monoclinic Mo₃VSe₇Te [Cm], 2D form, 1L by HSEsol (remark: doubtful) => work function 5.7 eV